First-principles data

WAlN2(11-20) surface in No. 156, 9.0-Å-thick slab by GGA-PBE => surface energy per unit area 1.20 J m-2
Ga2Al3Sb5 in R3m, (11-20) surface, 4.4 Å film by GGA-PBE => surface energy per unit area 0.41 J m-2
ordered Ga0.5Al0.5As(11-20) surface in No. 156, 6.0-Å-thick slab by PET-MAD-S 1.6+D3(BJ) (machine-learned potential) => surface energy per unit area 0.88 J m-2
stishovite (SiO2), (001)-oriented surface, 4.0-Å-thick slab by SevenNet-l3i5 (machine-learned potential) => surface energy per unit area 2.77 J m-2; vs experiment: SiO2 (phase not stated): mean surface energy 0.287 J/m² (surface free energy in vacuo)
orthorhombic NiGe in Pnma, (100) surface, 8.0 Å film by DFT-LDA (remark: doubtful: it includes the strain energy of another functional's geometry) => surface energy per unit area 2.30 J m-2
ordered Hf0.5Zr0.5O2(010) surface in No. 59, 3.6-Å-thick slab by revPBE (remark: doubtful: it includes the strain energy of another functional's geometry) => surface energy per unit area 0.64 J m-2
Lu2PBi(11-20) surface in No. 166, 8.0-Å-thick slab by GGA-PBEsol => surface energy per unit area 1.24 J m-2
GaBN2 in P3m1, (11-20) surface, 5.7 Å film by PET-OMat-S (machine-learned potential) => surface energy per unit area -0.02 J m-2
Ga2Al2P3As(010) surface in No. 8, 9.8-Å-thick slab by r2SCAN+rVV10 (remark: doubtful: it includes the strain energy of another functional's geometry) => surface energy per unit area 1.06 J m-2
CuAl2(010) surface in No. 65, 5.8-Å-thick slab by GGA-PBEsol => surface energy per unit area 1.27 J m-2
PdNiGe(010) surface in No. 38, 22.2-Å-thick slab by MACE-MPA-0 (machine-learned potential) => surface energy per unit area 1.43 J m-2
MnP-type PdSi in Pnma, (010) surface, 3.5 Å film by GGA-PBEsol (remark: doubtful: it includes the strain energy of another functional's geometry) => surface energy per unit area 1.58 J m-2
AgAl in R-3m, (0001) surface, 9.0 Å film by GGA-PBEsol (remark: doubtful: it includes the strain energy of another functional's geometry) => surface energy per unit area 1.09 J m-2
KMo3Te3 in P63/m, (0001) surface, 6.8 Å film by GGA-PBEsol => surface energy per unit area 0.84 J m-2
TiAl(11-20) surface in No. 187, 4.3-Å-thick slab by PET-OMAD-S (machine-learned potential) => surface energy per unit area 1.67 J m-2
ordered Sc0.5In0.5N(110) surface in No. 123, 11.3-Å-thick slab by DFT-LDA => surface energy per unit area 1.17 J m-2